Computed values

Crystal & Symmetry & System & Method & Total magnetic moment per atom [Bohr magnetons per atom] & experimental value \\
\hline
MnSe2 (manganese diselenide) & P-3m1 & up-up-down magnetic order & LDA & 0.30 & MnSe2 (P-3m1): saturation moment per atom 1.3 μB (monolayer, film, approximate, MBE-grown on GaSe-seeded GaAs) \\